Calculations on W3Mn in Cmmm, no. 65 with DFT (PBEsol) yield a mean atomic volume of 14.6 A^3/atom.
Calculations on CdHfZn in I4mm with PET-OMat-S (machine-learned potential) yield a C44 of 57.39 GPa, a polycrystalline Poisson's ratio ν (Hill average) of 0.298, a polycrystalline longitudinal sound velocity of 3.686 km/s, a polycrystalline shear wave velocity of 1.976 km/s and a Debye temperature from elastic constants of 245.4 K.
With v2-sregTM, we obtain for LaAuS2 in C2/m, no. 12 (remark: doubtful) a reciprocal of the direction-averaged inverse hole effective mass of 1.064 m₀.
Calculations on Na4AuCl3 in Pm-3m, no. 221 with r2SCAN meta-GGA (remark: doubtful) yield a reciprocal of the direction-averaged inverse hole effective mass of 1.589 m₀.
Calculations on Pt3Al in Pm-3m (-0.8% biaxial strain in the (110) plane) with HSE06 hybrid DFT (remark: without LO-TO splitting) yield a highest-frequency Γ mode without LO–TO splitting of 224 cm⁻¹.
With DFT (PBEsol), we obtain for HgGaSbTe in R3m, no. 160 a C44 of 19.26 GPa, a polycrystalline Poisson's ratio ν (Hill average) of 0.301, a polycrystalline longitudinal sound velocity of 3.278 km/s, a polycrystalline shear wave velocity of 1.749 km/s and a Debye temperature from elastic constants of 184.6 K.
Calculations on IrAu2 in I4/mmm, no. 139 with MS2 yield a calculated electronic band gap of 0.00 eV.
With MACE-MPA-0 (machine-learned potential), we obtain for Ir5Al4Ge in P4/mmm (+1% uniaxial strain along [110]) a mean atomic volume of 13.9 A^3/atom.